- h-boron nitride, Be_B–Be_B complex, at the measured lattice, charge 0, spin 1, about C1 symmetry, nucleus: B with 3 N at 1.40 to 1.47 Å, 3.13 Å from the atom with the most spin: r2SCAN on HSE06 geometries quadrupole coupling eQVzz/h of ¹¹B 3.75 MHz, net spin on the atom (in its Voronoi cell) -0.017 electrons
- diamond (carbon), Al_C–B_C complex, charge +1, spin 1/2, about Cs symmetry, nucleus: B with 3 C at 1.53 Å and 1 Al at 1.92 Å, part of the defect, 3.13 Å from the atom with the most spin: HSE06 (remark: probably depends on the cell's size) quadrupole coupling eQVzz/h of ¹¹B 4.42 MHz, field-gradient asymmetry η 0.04, net spin on the atom (in its Voronoi cell) 0.004 electrons, net s spin on the atom (in its PAW sphere) -0.001 electrons, net p spin on the atom (in its PAW sphere) 0.005 electrons
- MgO (space group Fm-3m), B on Mg's site next to B on Mg's site, charge -1, spin 1/2, about C2v symmetry, nucleus: B with 2 O at 1.44 to 1.50 Å, 1 B at 1.55 Å and 1 Mg at 2.39 Å, part of the defect and with the most spin, mean of 2 alike: HSE06 quadrupole coupling eQVzz/h of ¹¹B -2.55 MHz, field-gradient asymmetry η 0.12, net spin on the atom (in its Voronoi cell) 0.319 electrons, net s spin on the atom (in its PAW sphere) 0.009 electrons, net p spin on the atom (in its PAW sphere) 0.192 electrons